First-principles data

1. CuInGa2 (Cmcm): r2SCAN meta-GGA formation energy per atom 0.02 eV/atom
2. VAlNaCl$_6$ (No. 163): r2SCAN+U formation energy per atom -1.79 eV/atom
3. Pu$_2$C$_2$I (No. 15): r2SCAN meta-GGA formation energy per atom -0.71 eV/atom
4. PaCeNa$_2$S$_4$ (No. 10): r2SCAN meta-GGA formation energy per atom -1.88 eV/atom
5. LaMgPtAl (C2/m): r2SCAN meta-GGA formation energy per atom -0.86 eV/atom
6. ThCr2Si2-type Ir$_{2}$Si$_{2}$Tb: r2SCAN meta-GGA formation energy per atom -1.19 eV/atom
7. Re6P13 (R-3): r2SCAN meta-GGA formation energy per atom -0.44 eV/atom
8. Cu$_2$LuLiAs$_2$ (No. 164): r2SCAN meta-GGA formation energy per atom -0.76 eV/atom
9. BiAg$_2$CsCl$_6$ (No. 146): r2SCAN+rVV10 formation energy per atom -1.24 eV/atom
10. RuNi$_2$La$_4$ (No. 122): r2SCAN meta-GGA formation energy per atom -0.24 eV/atom
11. TaZr$_5$Si$_4$ (No. 83): r2SCAN meta-GGA formation energy per atom -0.90 eV/atom
12. Zn$_2$Pt$_3$Mo (No. 123): r2SCAN meta-GGA formation energy per atom -0.52 eV/atom
13. ZnNi$_{12}$Mn$_3$ (No. 123): r2SCAN meta-GGA formation energy per atom -0.18 eV/atom
14. NiCo$_3$ (No. 166): r2SCAN meta-GGA formation energy per atom 0.01 eV/atom
15. C$_{11}$H$_{17}$ClO$_3$Pd (No. 2): r2SCAN+rVV10 formation energy per atom -0.29 eV/atom
16. UNd$_2$K$_2$S$_6$ (No. 12): r2SCAN+rVV10 formation energy per atom -2.03 eV/atom